{"compound": "Zn2FeNb(110) surface", "space_group": "P4/mmm", "system": "3.9 Å film", "method": "MACE-MPA-0 (machine-learned potential)", "surface energy [J/m²]": 1.47}